HSE06-D3(BJ) on r2SCAN+rVV10 geometries gives a parallel bilayer of GaS midway between AbbA BccB and AbbA CaaC stacking (under a vertical pressure of 1 GPa, sites lettered from the bottom, anions in capitals) (remark: not checked against measurements; sensitive to the layer spacing, which this method didn't relax) an energy (enthalpy) relative to AbbA BccB stacking of 25.12 meV per unit cell.